Task: estimate the transition-state theory on HSE06-D3(BJ)//r2SCAN+rVV10 result for the reaction Mo(MeCp)(CO)2(NO) → Mo(MeCp)(CO)(NO)* + CO (Mo(MeCp)(CO)2(NO) = dicarbonyl(methylcyclopentadienyl)(nitrosyl)molybdenum) at a full inhibitor layer of bis(dimethylamino)dimethylsilane (bound by SiMe2(NMe2)2 + H* → SiC4H12N* + C2H7N; 1.8 per nm²), less one molecule per cell, on amorphous Al2O3 film surface with an areal OH density of 7.2/nm² (A = 1.11 nm², P = 10 Pa) (remark: not checked against measurements; an unconfirmed saddle; one patch of a glass that a learned potential made; the slab has a lower form; with estimated vibrations).
Answer: log10 of the net rate per site in s⁻¹, ignoring competing reactions (150 °C) -6.4, log10 of the net rate per site in s⁻¹, ignoring competing reactions (250 °C) -5.6 and log10 of the net rate per site in s⁻¹, ignoring competing reactions (350 °C) -5.1